[r²SCAN] B4 La1 Lu1 Os4 (F222, #22): total magnetic moment per atom = 0.00 μB/atom
[r²SCAN] Ba1 Cs2 O4 (Fddd, #70): total magnetic moment per atom = 0.00 μB/atom
[r²SCAN] Sr2RhNbO6 (P21/c): total magnetic moment per atom = 0.00 μB/atom
[r²SCAN] B2 Ru2 Y1 (I4/mmm, #139): total magnetic moment per atom = 0.00 μB/atom
[PBE] BaCaSnS4 (I-4): total magnetic moment per atom = 0.00 μB/atom
[r²SCAN] B1 F7 Pd1 (P3m1, #156): total magnetic moment per atom = 0.00 μB/atom
[r²SCAN] C1 N3 Th4 (Pm-3m, #221): total magnetic moment per atom = 0.00 μB/atom
[r2SCAN+rVV10] CuAlCr2Te4 (I-4): total magnetic moment per atom = 1.00 μB/atom